Calculations on orthorhombic Ta₂AlLaO₈ (No. 44) with r2SCAN+D3(BJ) yield a volume per atom of 13.1 A^3/atom. With optPBE-vdW, we obtain for tetragonal AgZrNb (No. 107) a volume per atom of 19.5 A^3/atom. Calculations on tetragonal In₂S₂Te (No. 109) with PET-MAD-S 1.6 (machine-learned potential) yield a volume per atom of 31.8 A^3/atom. Calculations on tetragonal ZnSrMgN₂ (No. 107) with DFT (r2SCAN) yield a volume per atom of 16.2 A^3/atom.